According to r2SCAN meta-GGA, the yttrium indium oxide Y₃InO (Pm3̄m, cubic) has an average volume per atom of 21.7 Å³/atom.

According to DFT (PBEsol), Cs2Sr2PAs (P4mm) has an enthalpy of formation of -0.78 eV atom⁻¹.

At the DFT (PBEsol) level, the indium arsenide In₃As₂ (R3̄m, rhombohedral) shows an average volume per atom of 23.8 Å³/atom.

At the DFT (PBEsol) level, the cobalt hafnium silicide Co₂HfSi₂ (I4/mmm, tetragonal) shows a density of states within about 0.2 eV of the Fermi energy of 0.506 states/eV per atom, a Drude plasma energy ħω_p averaged over directions of 4.477 eV, an unscreened plasma energy in the basal plane of 3.726 eV, an unscreened plasma frequency along c of 5.691 eV, a directionally averaged resistivity–mean free path product of 12.19 10⁻¹⁶ Ω m² and a basal-plane ρλ of 16.30 10⁻¹⁶ Ω m².